DFT results

1. CaPdCu$_{4}$ [No. 187]: DFT-r2SCAN density of states at the Fermi energy 0.30 per eV per atom
2. K$_{2}$TlLaO$_{4}$ [No. 10]: DFT-r2SCAN m*$_{DOS}$ (electrons) 0.38 m_0, effective density of states for electrons at room temperature 5.9e+18 per cm³, gap to the next-higher conduction band 3.29 eV, effective mass of holes 3.7 m_0, density of states effective mass of holes 4.6 m_0, N$_{V}$ (300 K) 2.5e+20 per cm³